Computed values

## BaPdGaSn in R3m
r²SCAN results
theoretical bandgap energy: 0.00 eV

## CuNiPdSe4 in Imma
HSE results
theoretical bandgap energy: 0.00 eV

## KAgSn2Br6 in P1
r2SCAN+rVV10 results
theoretical bandgap energy: 2.76 eV

## CsKAgBr4 in Cmcm
HSE results
theoretical bandgap energy: 0.00 eV